Formula & System & Theory & Remark & Energy of the initial state relative to the neutral dangling bond alone and H2O in the gas [eV] \\
\hline
a Si dangling bond (backed by two O and one Si) near the interface of SiO2 on Si0.75Ge0.25(110) strained to Si & 1.4 Å into the amorphous SiO2 from interface 1, total charge 0, reaction: Si• + H2O → Si-OH + H & r2SCAN meta-GGA & one path at one site in one model; the released atom ends up bonded, not free; an end point may not be fully relaxed; the path dips below its start; not checked against measurements & -0.30 \\